Compound  Space group  System  Theory  Remark  Result
Ag2CuInS4  I-42m  -0.8% biaxial strain in the (001) plane  PBEsol  -  E<sub>strained</sub> − E<sub>unstrained</sub> 0.374 meV per atom; mean in-plane stress (negative in compression) -0.368 GPa
rhombohedral graphite (carbon)  -  uniaxial [11-20] strain of +0.5%  LDA  -  E<sub>strained</sub> − E<sub>unstrained</sub> 0.354 meV per atom; σ (uniaxial, tension positive) 5.357 GPa
orthorhombic CsPbBr3  Pnma  -0.8% uniaxial strain along [010]  MACE-MPA-0 (machine-learned potential)  -  E<sub>strained</sub> − E<sub>unstrained</sub> 0.148 meV per atom; σ (uniaxial, tension positive) -0.143 GPa
Au5 Co1  P4/mmm, no. 123  +1.5% (001) biaxial strain  MACE-MPA-0 (machine-learned potential)  -  E<sub>strained</sub> − E<sub>unstrained</sub> 1.416 meV per atom; mean in-plane stress (negative in compression) 0.819 GPa
Au1 Cu1 Pd2 Sn2  P3m1, no. 156  uniaxial [1-100] strain of -0.5%  PET-OMat-S (machine-learned potential)  -  E<sub>strained</sub> − E<sub>unstrained</sub> -0.376 meV per atom; σ (uniaxial, tension positive) -0.159 GPa
B8 barium monoxide  -  -3% biaxial strain parallel to (10-10), zero out-of-plane strain  r2SCAN+D4  -  E<sub>strained</sub> − E<sub>unstrained</sub> 23.46 meV per atom; mean in-plane stress (negative in compression) -6.221 GPa
pyrite-type zinc peroxide  -  uniaxial [111] strain of -1.5%  r2SCAN  -  E<sub>strained</sub> − E<sub>unstrained</sub> 1.293 meV per atom; σ (uniaxial, tension positive) -2.699 GPa
Ag2CuAl4  R3m  -2% biaxial strain in the (0001) plane  EAM (force field)  doubtful: it relaxed to a cell whose proportions differ from the given one's by over 8%  E<sub>strained</sub> − E<sub>unstrained</sub> 7.788 meV per atom; mean in-plane stress (negative in compression) -4.008 GPa
F6 Na1 Rh1 Sr1  P312, no. 149  +1.6% (0001) biaxial strain  PET-MAD-S 1.6 (machine-learned potential)  -  E<sub>strained</sub> − E<sub>unstrained</sub> 1.300 meV per atom; mean in-plane stress (negative in compression) 0.863 GPa
Ge1 O6 Pb1 Se1  P312, no. 149  uniaxial [0001] strain of -0.75%  N12  -  E<sub>strained</sub> − E<sub>unstrained</sub> 0.429 meV per atom; σ (uniaxial, tension positive) -0.938 GPa
Cu1 Nb1 O3  P2<sub>1</sub>/c, no. 14  -0.8% (100) biaxial strain  MACE-MPA-0 (machine-learned potential)  -  E<sub>strained</sub> − E<sub>unstrained</sub> 0.792 meV per atom; mean in-plane stress (negative in compression) -1.373 GPa
luzonite Cu<sub>3</sub>AsS<sub>4</sub>  -  -1.2% (100) biaxial strain  PET-OMAD-S (machine-learned potential)  -  E<sub>strained</sub> − E<sub>unstrained</sub> 1.311 meV per atom; mean in-plane stress (negative in compression) -0.989 GPa